DFT results

Formula, Symmetry, System, Theory, Mean nearest-neighbor separation [Å], Mean bond length between the Mn site and its 4 nearest neighbours [Å]
hexagonal Cd2MnS3, #186, in the unit cell of Cd2ZnS3, HSE06, 2.466, 2.440